According to DFT (r2SCAN), the (121) surface of NiPd3Si4 (Pmc21) (no spin) has an E_surf of 1.4 J m⁻². At the DFT (r2SCAN) level, the (100) surface of Mg3BiN (Pm-3m) shows an E_surf of 0.9 J m⁻². At the DFT (r2SCAN) level, Co2Ni7 (P-31m) shows a modulus of rigidity of 108 GPa and a Young's modulus of 279 GPa. According to DFT (r2SCAN), wurtzite aluminum nitride (P63mc, hexagonal) has a flatness of the crystal's equilibrium form of 1, a percentage area of the main crystallographic form in the equilibrium habit of 38 %, a weighted surface energy of the Wulff shape of 2.76 J m⁻² and an E_f of a 5 nm nanoparticle of -1.398 eV/atom. According to DFT (r2SCAN), Cu2MgHfO4 (Pnnm, orthorhombic) has a ΔEf of -2.3 eV/atom. At the r²SCAN+rVV10 level, a (0001)-oriented surface of CsSnP3 (R-3m, rhombohedral) shows a depth of the valence band maximum below the vacuum level in semilocal DFT of 2.04 eV and a semilocal EA of 0.57 eV. At the r²SCAN (on a learned potential's structures, which DFT didn't relax again where its forces were small, with any size correction from that potential's own relaxations) level, coesite (SiO2) (C2/c) (ion: Cu, by: interstitial, directions: 1) shows a diffusion barrier of interstitial copper along the most favourable path of 0.29 eV. According to DFT (r2SCAN), a (1 0 2)-oriented surface of CoNiPt2 (P4/mmm, tetragonal) (remark: on (102), O next to Ni, H to Co and Pt) has a r2SCAN dissociative adsorption energy of H2O (adjacent fragments) of -0.59 eV. At the DFT (r2SCAN) level, SrCaSc2Sb2S2 (I4/mmm, tetragonal) shows a mass density of 4.21 g/cm3, an energy above the convex hull of competing phases of 171 meV/atom, an E_coh per atom of 4.49 eV/atom and a D(EF) of 0.02 per eV per atom. At the r²SCAN+D4 level, Nb2TeBr3 (P-1, triclinic) shows a mass density of 5.92 g/cm3, an energy above the convex hull of competing phases of 46 meV/atom and a D(EF) of 0.11 per eV per atom. According to r²SCAN+rVV10, MgRhCuCdSb2 (Cc, monoclinic) has a net magnetic moment μ of 0.0 μ_B/atom. At the DFT (r2SCAN) level, KPtSi (P63/mmc, hexagonal) shows a ΔEf of -0.5 eV/atom. At the DFT (r2SCAN) level, Sr2Ca3Si2N6 (C2/c, monoclinic) shows a mass density of 3.68 g/cm3, an energy above the convex hull of competing phases of -8 meV/atom and an E_coh per atom of 5.00 eV/atom. At the DFT (r2SCAN) level, Ti4Nb2InB10S2 (P-6m2, hexagonal) shows a net magnetic moment μ of 0.0 μ_B/atom. At the DFT (r2SCAN) level, Ta3Ru4In2 (I4/mmm, tetragonal) shows a mass density of 12.64 g/cm3, an energy above the convex hull of competing phases of 95 meV/atom, an E_coh per atom of 6.26 eV/atom and a D(EF) of 0.65 per eV per atom. According to r²SCAN+rVV10, PbSb2O6-type strontium metaantimonate has a net magnetic moment μ of 0.0 μ_B/atom.